{"compound": "the transition state of the gas-phase oxidative addition Ir(CH2CHCH2)(CO)2 + H2 → IrH2(CH2CHCH2)(CO)2", "system": "singlet path, step 1 of 2", "method": "ωB97X-D3(BJ)", "H···H separation for the bond broken by the reaction [Å]": 0.77, "Mayer bond index of the scissile H–H bond": 0.89, "Ir–H distance (bond formed in the reaction) [Å]": 2.34, "Mayer bond order (MBO) of the Ir–H bond created during the reaction": 0.09}
{"compound": "asymmetric 61.9° grain boundary (1 -5 5)/(-7 -1 1) (Σ17) in CsCl-type OsAl", "method": "r²SCAN + Landauer transport", "remark": "this method missed its lab check on pure metals' clean boundaries; a form of nearly equal energy has another resistance", "Sharvin-corrected specific resistance [fΩ m²]": 1.95, "average probability that an electron coming from the (1 -5 5) grain is reflected [%]": 73.0, "average probability that an electron coming from the (-7 -1 1) grain is reflected [%]": 71.0, "Landauer–Büttiker conductance per unit area [×10¹⁵ S/m²]": 0.3698}
{"compound": "amorphous In-Ga-Zn oxide (In:Ga:Zn = 2:1:3)", "system": "In atom (neighbours O at 2.03, 2.10, 2.30 and 2.44 Å; nearest metal In at 2.99 Å; 1.72 Å from the defect) with the most spin in its sphere at an O vacancy holding one H (charge 0; as H on metal; the missing O was bonded to 2 In, 1 Ga and 1 Zn; nearest metals In at 1.7 Å, In at 1.8 Å, Ga at 2.5 Å, Zn at 2.6 Å and Zn at 3.2 Å)", "method": "HSE06 on r²SCAN geometries", "remark": "a learned potential made the glass; this form is never the stable one in HSE06", "Ns↑ − Ns↓ in the atom's PAW sphere [electrons]": 0.084, "p-orbital spin population in the atom's PAW sphere [electrons]": 0.087, "d-orbital spin population in the atom's PAW sphere [electrons]": 0.014}
{"compound": "gaseous Ru(allyl)Cl(CO)", "system": "name: (allyl)(carbonyl)chlororuthenium", "method": "binary-encounter-Bethe (BEB) theory on Hartree-Fock orbitals with an ωB97M-V threshold", "remark": "not checked against measurements; Hartree-Fock's electronic state may differ from DFT's", "total EI cross section (10 eV) [Å²]": 0.223, "total EI cross section (12 eV) [Å²]": 0.844, "total EI cross section (15 eV) [Å²]": 2.64, "total EI cross section (20 eV) [Å²]": 6.06, "total EI cross section (30 eV) [Å²]": 11.5, "total EI cross section (50 eV) [Å²]": 16.2}